Simulation summary

crystal & space group & system & method & V/N [Å^3/atom] \\
\hline
PdPtCo2O4 & C2/m & (010) in-plane biaxial strain of -2% & SevenNet-l3i5 (machine-learned potential) & 11 \\